DFT results

Calculations on HfTi5N6 [C2/m] with r2SCAN meta-GGA yield a bulk modulus K of 287 GPa. With HSE06 hybrid DFT, we obtain for Gd2W3O12 [P213] (remark: without LO-TO splitting) a highest optical phonon frequency at Γ of 1032 cm⁻¹.